Simulation summary

crystal	system	theory	remark	core-level C 1s binding-energy shift (relative to C bonded to 3 H and O in gaseous Hf(MeCp)2Me(OMe)) [eV]
α-cristobalite SiO2(101) with 4.9 single silanols per nm²	C atom (in C13H17HfO; bonded to 3 H and O) of the adsorbed product of the step O-H* + Hf(MeCp)2Me(OMe) → O-Hf(MeCp)2(OMe)* + CH4, coverage 0.61 per nm²	HSE06 ΔSCF on r2SCAN+rVV10 geometries	not checked against measurements; the product may have lower forms	0.30